Computed values

Formula	Symmetry	Theory	Remark	Mean electron effective mass [electron masses]
Na3La3S3Te2Se	Cm	GGA-PBEsol	doubtful	0.62
CaBe5P4	P-3m1	GGA-PBEsol	-	0.47
RaTe3	P-421m	r²SCAN	-	0.69
CsTlTe	P3m1	LDA	-	0.77